1. RbAlThS₄ (space group P2₁/m): r²SCAN+rVV10 electron occupation of the 3p subshell per sulfur atom 4.7, band center ε_3p − E_VBM of occupied S states -1.93 eV